Within r2SCAN+rVV10, initially bare Ru(10-10), after adsorbing 2.2 O per nm² (0.92 nm² cell) (remark: from a provisional projection; r2SCAN+rVV10's magnetism here may be an artefact) is found to have an average back-bond ICOHP to Ru before surface modification (bonds that stay intact, surface Ru that receives 1 added O) of -1.61 eV and a mean ICOHP of the intact Ru–Ru back bonds after modification, for surface Ru bonded to 1 added O of -1.45 eV.
Within r2SCAN+rVV10, initially bare RuAl(110), after adsorbing 8.0 F per nm² (1.00 nm² cell) (remark: a rebuilt layer, which a real surface needn't reach; from a provisional projection; r2SCAN+rVV10's magnetism here may be an artefact) is found to have an avg. ICOHP(Al–Ru) before modification (intact back bonds, lifted surface Al bound to 3 added F) of -2.08 eV and a ⟨ICOHP⟩ of intact Al–Ru back bonds after modification (lifted surface Al carrying 3 added F) of -2.22 eV.